DFT results

crystal	system	theory	remark	²⁹Si a$_{iso}$ [MHz]	A$_{dip}$(²⁹Si) (A∥ = A$_{iso}$ + 2A_dip) [MHz]
Si	substitutional zinc paired with substitutional zinc, charge 0, spin 1, about D3d symmetry, nucleus: Si with 4 Si at 2.36 Å, 4.42 Å from the atom with the most spin, mean of 6 alike	r2SCAN on HSE06 geometries	the ground state is unsure; probably depends on the cell's size; the isotropic part lacks core polarization	0.52	-0.26